Computed values

rhodium metal (Rh) (space group No. 225), H at a vacancy trap site, H next to 3 Rh / DFT-r2SCAN / shortest H-Rh distance: 1.82 Å / distance of H from the nearest ideal Rh site (a vacated one): 1.24 Å
bare Ru(0001), surface Ru atom (bonded to H and 9 Ru, and to N of the adsorbate; 0.1 Å above the adsorbate-free surface's top heavy atom) beside the adsorbed product of the step NH3 → NH2* + H* (NH3 dissociates at a bond to H), coverage 0.99 per nm² / r2SCAN on r2SCAN+rVV10 geometries (remark: the product may have lower forms) / Bader charge of Ru (ground state): 0.21 e / Bader charge of Ru (with the core hole, counting its charge): -0.09 e
splitting of a C6 chain into CCCC and C2 (all adsorbed) on the silicon-terminated (10-12) face of TaSi2, chain-C6: a chain of bare carbon atoms / r2SCAN+rVV10//rev-vdW-DF2 (remark: not checked against measurements) / reaction energy (each species adsorbed separately): 0.00 eV
alpha-Al2O3 (space group R-3c), Sc on Al's site, neutral, 1e20 defects/cm³ / r2SCAN + T-matrix and Boltzmann transport (remark: this method missed its lab check) / mean phonon-defect scattering rate from the mass change alone (2 THz): 0.033 ns⁻¹ / mean phonon-defect scattering rate from the mass change alone (3 THz): 0.20 ns⁻¹ / mean phonon-defect scattering rate from the mass change alone (4 THz): 0.79 ns⁻¹ / mean phonon-defect scattering rate from the mass change alone (6 THz): 9.7 ns⁻¹ / mean phonon-defect scattering rate from the mass change alone (8 THz): 39 ns⁻¹ / mean phonon-defect scattering rate from the mass change alone (12 THz): 24 ns⁻¹